Computed values

W<sub>6</sub>Mo<sub>3</sub>Cr<sub>3</sub>C<sub>7</sub>N<sub>5</sub> (space group P1) by HSE06 -> theoretical VBM–CBM gap 0.0 eV
Fe<sub>3</sub>Al<sub>2</sub>B<sub>2</sub> (110) surface (space group Cmmm), thickness t = 5.7 Å by optB88-vdW -> electronic density of states near the Fermi level (within about 0.2 eV) 0.691 states/eV per atom, spin polarization around the Fermi energy -29.21 %, largest on-site spin moment 1.956 μB
SnGe<sub>2</sub>Se<sub>2</sub>Te (space group Cmc2<sub>1</sub>) by HSE06 -> volume per atom 29 Å³/atom
NaCl-type cerium monoxide (001) surface, thickness t = 12.3 Å by SevenNet-l3i5 (machine-learned potential) -> surface energy γ 0.7 J/m²
Cd<sub>4</sub>Zn<sub>4</sub>SSe<sub>7</sub> (space group P3m1), neutral Cd vacancy (V<sub>Cd</sub>) (site 4 of 4), 48-atom simulation cell, with respect to the elemental phases by r2SCAN -> ΔE<sub>f</sub> 3.3 eV
Nb<sub>4</sub>WC<sub>2</sub>N<sub>3</sub> (space group P3m1), Si substituting for C (Si<sub>C</sub>) (site 2 of 2), with 25% silicon by r2SCAN -> electronic density of states near the Fermi level (within about 0.4 eV) 0.318 states/eV per atom
ordered GaP<sub>0.5</sub>Sb<sub>0.5</sub> (space group P1), In substituting for Ga (In<sub>Ga</sub>) (site 4 of 6), substitution level 1/12 by r2SCAN+D3(BJ) (remark: doubtful: it includes the strain energy of another functional's geometry) -> substitutional energy 0.3 eV
Hf2TiMoN2 (space group Amm2), (010) surface, 7.5 Å film by HSE06 (remark: doubtful: it includes the strain energy of another functional's geometry) -> surface energy γ 2.7 J/m²